Formula & System & Functional & Remark & Indium-115 quadrupolar coupling C_Q [MHz] & Electric-field-gradient (EFG) asymmetry η \\
\hline
amorphous In-Zn oxide (In:Zn = 2:1) & In atom (bonded to 6 O; to 5 O without the defect; 2.68 Å from the defect) at interstitial H (charge -1; as a hydroxyl; nearest metals In at 2.6 Å, Zn at 2.7 Å, In at 2.7 Å, In at 2.7 Å and Zn at 2.8 Å) & r2SCAN meta-GGA & such values missed their lab check, which had only other elements; a learned potential made the glass; it may ionize in a larger cell; metals trap two of the electrons, and in HSE06 such forms are almost never as stable as charge +1 & 158 & 0.56 \\